Within harmonic transition-state theory on rev-vdW-DF2, the reaction Ni(CH2CHCH2)(Cp)* → Ni(CH2CHCH2)* + (Cp)* on Al/Ni-terminated NiAl(110) precovered with 5.3 CH3 per nm² (surface cell area 0.94 nm²) (remark: this method missed its lab check on clean surfaces' barriers; the saddle has no imaginary mode on a rigid slab; a lower path may have been missed; DFT didn't follow the whole path; may be too fast, as any rise to the separated fragments isn't counted) is found to have a log10 of the forward rate constant in s⁻¹ (200 °C) of 0.8, a log10 of the forward rate constant in s⁻¹ (300 °C) of 2.8, a log10 of the forward rate constant in s⁻¹ (400 °C) of 4.2 and a log10 of the reaction probability per collision from the gas (300 °C, if the layer doesn't block it) of -8.8.
Within DFT-HSE06, a •N≡Ga3 dangling bond with an added H, near the interface of HfO2 on GaN(0001) (1.3 Å deep in GaN, interface 2, N-face (000-1) GaN/HfO2) (remark: one site in one model) is found to have a net spin moment (charge state 0) of 0.00 μB.